DFT results

According to r²SCAN+rVV10, the (1 0 0) face of KAlTe2 (I4/mcm, No. 140) (Te termination above KAl) has a surface relaxation Δz of the outer Te atoms (relative to the slab center, outward positive) of 0.06 Å.
At the r2SCAN level, the (010) surface of wurtzite-derived Mg2SbN3 (Cmc21) (ending in Mg2SbN3 over Mg2SbN3) shows a surface relaxation Δz of the outer Sb atoms (relative to the slab center, outward positive) of -0.23 Å, a surface relaxation Δz of the outer N atoms (relative to the slab center, outward positive) of -0.06 Å and a surface relaxation Δz of the outer Mg atoms (relative to the slab center, outward positive) of -0.22 Å.
At the r²SCAN+rVV10 level, the (1 1 0) face of niobium tetratelluride (NbTe4) (P4/mcc, No. 124) (Te termination above Te and Nb) shows a surface relaxation Δz of the outer Te atoms (relative to the slab center, outward positive) of -0.10 Å.
According to r²SCAN+U, the (1 0 0) face of betaI-lithium cobalt silicate (LiCoO2 termination above SiO) has a surface relaxation Δz of the outer O atoms (relative to the slab center, outward positive) of -0.04 Å, a surface relaxation Δz of the outer Li atoms (relative to the slab center, outward positive) of -0.14 Å and a surface relaxation Δz of the outer Co atoms (relative to the slab center, outward positive) of -0.26 Å.
According to r2SCAN, the (1 0 0) face of Tb2MgGe2 (P4/mbm, No. 127) (half a plane of Mg termination above Ge) has a surface relaxation Δz of the outer Mg atoms (relative to the slab center, outward positive) of -0.10 Å.
According to r2SCAN, the (10-11) face of Ca2Pd3Ge (R-3m, No. 166) (half a plane of Pd termination above Ca) has a surface relaxation Δz of the outer Pd atoms (relative to the slab center, outward positive) of -0.16 Å.
At the r2SCAN level, the (100) surface of BaMg3Ge2 (C2/m) (ending in Mg over Ge, Mg and Ba) shows a surface relaxation Δz of the outer Mg atoms (relative to the slab center, outward positive) of 0.10 Å.
At the r2SCAN level, the (2 0 -1) face of Co3Ge4 (C2/m, No. 12) (Ge termination above Ge and Co) shows a surface relaxation Δz of the outer Ge atoms (relative to the slab center, outward positive) of -0.32 Å.
According to r2SCAN, the (010) surface of CsOH·2H2O (Pca21) (ending in O over H) has a surface relaxation Δz of the outer O atoms (relative to the slab center, outward positive) of -0.28 Å.
At the r2SCAN level, the (0 1 1) face of Pb6CdTeO10 (C222_1, No. 20) (O (out of CdO) termination above 2 Pb (out of Pb2O2), 2 O (out of Pb2O2), PbO, Cd (out of CdO) and O) shows a surface relaxation Δz of the outer O atoms (relative to the slab center, outward positive) of -0.08 Å.
According to r2SCAN, the (1 1 0) face of cesium 5-azidotetrazolate (CsCN7) (P2_12_12_1, No. 19) (N termination above N (out of CsN), 2 N (out of CN4), 2 N (out of 3 N), C, CsN, N (out of 3 N), CN2 (out of CN4), Cs (out of CsN), N and N) has a surface relaxation Δz of the outer N atoms (relative to the slab center, outward positive) of -0.14 Å.
According to r2SCAN, the (111) surface of Ba2CePtO6 (Fm-3m) (ending in half a plane of Pt over BaO3) has a surface relaxation Δz of the outer Pt atoms (relative to the slab center, outward positive) of -0.51 Å.